DFT-r2SCAN predicts that FeSc4Zn3 (P4/mmm, No. 123) has an elastic constant C44 of 38.8 GPa.

DFT-r2SCAN predicts that RuIrGa2 (P4/mmm) has an iridium electric field gradient (V_zz) of -6.57 ×10²¹ V/m² and a quadrupole asymmetry parameter for iridium of 0.00.

DFT-r2SCAN predicts that GaNY3 (Cmcm, No. 63) has a ρλ along the worst axis of 160 ×10⁻¹⁶ Ω m².

HSE06+SOC gives positive charge carriers (holes) in BeCsF3 (Pnma, No. 62) (remark: The holes are so heavy that they may hop rather than move in bands, which the calculation assumes) a maximum PF/τ at 300 K of 9.8 ×10¹⁰ W/(m K² s), a maximum PF/τ at 600 K of 9.8 ×10¹⁰ W/(m K² s) and a maximum PF/τ at 900 K of 9.3 ×10¹⁰ W/(m K² s).

HSE06+SOC gives positive charge carriers (holes) in Ba3O9Sb2Sr (P-1, No. 2) (remark: The holes are so heavy that they may hop rather than move in bands, which the calculation assumes) a maximum PF/τ at 600 K of 6.7 ×10¹⁰ W/(m K² s) and a maximum PF/τ at 900 K of 7.6 ×10¹⁰ W/(m K² s).

DFT-r2SCAN gives AuRhS2 (R-3m, No. 166) a gold electric field gradient (V_zz) of -48.5 ×10²¹ V/m², a quadrupole asymmetry parameter for gold of 0.00, a magnitude of e²qQ/h at the Au site of 641 MHz and a highest zero-field quadrupole resonance frequency of the Au nuclei of 321 MHz.

DFT-r2SCAN gives O6Ta2Ti (P-1, No. 2) a DOS at the Fermi level (SOC included) of 0.17 per eV per atom and a SOC-corrected cohesive energy of 7.12 eV atom⁻¹.

r2SCAN with HSE06 band edges predicts that the point defect Al_{Zn} in Ba3O12SrW2Zn2 (R3m, No. 160) (under growth conditions most conducive to the defect, on the 3a site at (0, 0, 0.12)) (remark: further charges may be stable) has an energy of defect formation with the Fermi level at the gap centre of -0.75 eV.